Simulation summary

O_ads on Ru(0001) (O2 dose 8 L, dosing temperature 400 K) by kinetic Monte Carlo on the mean of r2SCAN and BEEF-vdW → oxygen surface coverage 0.46 ML